DFT results

When an In atom (neighbours O at 2.09, 2.16, 2.19, 2.23 and 2.32 Å; H at 1.87 Å; nearest metal In at 3.00 Å; 1.87 Å from the defect) at interstitial H (charge -1; as H on metal; nearest metals In at 1.9 Å, In at 1.9 Å, In at 2.5 Å, In at 3.1 Å and In at 3.4 Å) in amorphous In-Zn oxide (In:Zn = 2:1) is calculated with HSE06 on r2SCAN geometries (remark: such values missed their lab check, which had only other elements; a learned potential made the glass; the structure isn't a minimum in HSE06; usually not the lowest form at this charge; includes a lasting rearrangement of the glass), the QCC C_Q for In-115 is -171 MHz and the electric-field-gradient (EFG) asymmetry η is 0.76. When an In atom (bonded to 6 O; 3.15 Å from the defect) at interstitial H (charge +1; as a hydroxyl; nearest metals Ga at 2.6 Å, In at 2.7 Å, In at 2.8 Å, In at 2.8 Å and Ga at 3.1 Å) in amorphous In-Ga-O with In:Ga = 2:1 is calculated with LAK on r2SCAN geometries (remark: such values missed their lab check, which had only other elements; a learned potential made the glass), the QCC C_Q for In-115 is 213 MHz. We ran r²SCAN on an In atom (bonded to 5 O and 1 H; to 6 O without the defect; 2.00 Å from the defect) at an O vacancy with one H 4.6 Å away (charge -1; as H on metal; the missing O was bonded to 3 In and 1 Zn; the metals nearest to the vacant site are In at 1.7 Å, In at 2.3 Å, In at 2.5 Å, In at 2.5 Å and Zn at 3.5 Å) in amorphous In-Zn-O with In:Zn = 1:1 (remark: such values missed their lab check, which had only other elements; a learned potential made the glass; it may ionize in a larger cell; metals trap two of the electrons, and in HSE06 such forms are almost never as stable as charge +1) and found that its QCC C_Q for In-115 is 124 MHz and its electric-field-gradient (EFG) asymmetry η is 0.38. When an In atom (bonded to 6 O; to 5 O without the defect; 2.64 Å from the defect) at interstitial H (charge +1; as a hydroxyl; nearest metals Zn at 2.5 Å, Ga at 2.6 Å, In at 2.6 Å, In at 2.7 Å and In at 2.7 Å) in amorphous 2:3:1 indium-gallium-zinc oxide is calculated with HSE06 on r2SCAN geometries (remark: such values missed their lab check, which had only other elements; a learned potential made the glass; the sign means little, as η is near 1), the QCC C_Q for In-115 is -218 MHz. We ran LAK on r2SCAN geometries on an In atom (with a share of the trapped electrons; neighbours O at 2.11, 2.20, 2.21 and 2.27 Å; nearest metal In at 3.02 Å; 3.26 Å from the defect) at interstitial H (charge -1; as a hydroxyl; nearest metals Zn at 2.4 Å, Zn at 2.5 Å, Ga at 2.9 Å, Ga at 3.2 Å and In at 3.3 Å) in amorphous In-Ga-Zn oxide (In:Ga:Zn = 3:1:2) (remark: such values missed their lab check, which had only other elements; a learned potential made the glass; it may ionize in a larger cell; metals trap two of the electrons, and in HSE06 such forms are almost never as stable as charge +1; includes a lasting rearrangement of the glass) and found that its QCC C_Q for In-115 is 298 MHz and its electric-field-gradient (EFG) asymmetry η is 0.29. When an In atom (neighbours O at 1.98, 2.05 and 2.06 Å; nearest metal Ga at 3.29 Å; 2.38 Å from the defect) at an O vacancy (charge +2; the missing O was bonded to 2 In and 2 Zn; nearest metals In at 2.4 Å, In at 2.4 Å, Zn at 2.6 Å, Zn at 3.4 Å and Zn at 3.5 Å) in amorphous 2:1:3 indium-gallium-zinc oxide is calculated with LAK on r2SCAN geometries (remark: such values missed their lab check, which had only other elements; a learned potential made the glass), the QCC C_Q for In-115 is 625 MHz and the electric-field-gradient (EFG) asymmetry η is 0.44. When an In atom (with a share of the trapped electrons; neighbours O at 2.20, 2.27, 2.28, 2.29 and 2.41 Å; nearest metal Ga at 2.86 Å; 1.78 Å from the defect) at an O vacancy with one H 2.3 Å away (charge -1; as H on metal; the missing O was bonded to 2 In and 1 Ga; the metals nearest to the vacant site are Ga at 1.4 Å, In at 1.8 Å, In at 2.2 Å, Ga at 3.3 Å and Zn at 3.5 Å) in amorphous InGaZnO4 (cooled at 3 K/ps) is calculated with LAK on r2SCAN geometries (remark: such values missed their lab check, which had only other elements; a learned potential made the glass; metals trap two of the electrons, and in HSE06 such forms are almost never as stable as charge +1), the QCC C_Q for In-115 is -224 MHz and the electric-field-gradient (EFG) asymmetry η is 0.79. When an In atom (bonded to 5 O; 2.61 Å from the defect) at an O vacancy holding two H (charge +2; as one H on metal and a hydroxyl; the missing O was bonded to 3 Ga; nearest metals Ga at 1.9 Å, Ga at 1.9 Å, Ga at 3.1 Å, Ga at 3.8 Å and Ga at 3.9 Å) in amorphous In-Ga-O with In:Ga = 1:5 is calculated with HSE06 on r2SCAN geometries (remark: such values missed their lab check, which had only other elements; a learned potential made the glass), the QCC C_Q for In-115 is -247 MHz.